Simulation summary

Formula; Symmetry; System; Method; Shortest interatomic distance d(In–As) at the highest stress for pairs that were neighbours before straining [Å]; Length of the longest original In–As bond at the stress maximum [Å]
InAs; F-43m, cubic; under (111)[11-2] shear, all other stress components relaxed; r²SCAN; 2.63; 2.71